DFT results

PBEsol gives zirconium monosilicide (ZrSi) in P63/mmc (remark: doubtful) an average DOS within approximately ±0.2 eV of the Fermi level of 0.199 states/eV per atom.

LDA predicts that silver oxide (AgO2) in Cmcm has an average DOS within approximately ±0.2 eV of the Fermi level of 0.686 states/eV per atom.

PBE gives Ti2CN in P4/mmm (under uniaxial strain of +1.6% in the [100] direction, other dimensions fixed) an average DOS within approximately ±0.2 eV of the Fermi level of 0.327 states/eV per atom, an average v_F of 5.845 10⁵ m/s, a total energy per atom referenced to zero strain of 4.062 meV atom⁻¹ and an axial stress under uniaxial loading (tensile positive) of 8.046 GPa.

PBEsol predicts that NbW2Mo in Pm (at 4 GPa) has an average DOS within approximately ±0.2 eV of the Fermi level of 0.423 states/eV per atom and an average v_F of 7.632 10⁵ m/s.

revPBE predicts that L21 SnNi2Mn has an average DOS within approximately ±0.2 eV of the Fermi level of 0.645 states/eV per atom, an average v_F of 4.511 10⁵ m/s, a spin polarisation near the Fermi level of -27.28 % and a maximum atom-resolved spin moment of 3.407 μ_B.

PBEsol predicts that Fe6PtNi intermetallic in P4/mmm (-0.5% [100] uniaxial strain) has an average DOS within approximately ±0.2 eV of the Fermi level of 1.005 states/eV per atom, a spin polarisation near the Fermi level of -53.69 %, a maximum atom-resolved spin moment of 2.676 μ_B, a total energy per atom referenced to zero strain of -0.007 meV atom⁻¹ and an axial stress under uniaxial loading (tensile positive) of -0.289 GPa.

WC gives TiTaRu4 intermetallic in F-43m an average DOS within approximately ±0.2 eV of the Fermi level of 1.280 states/eV per atom.

RPBE predicts that TiNaSSe in Pmm2 has an average DOS within approximately ±0.2 eV of the Fermi level of 0.552 states/eV per atom, a spin polarisation near the Fermi level of 94.20 % and a maximum atom-resolved spin moment of 0.835 μ_B.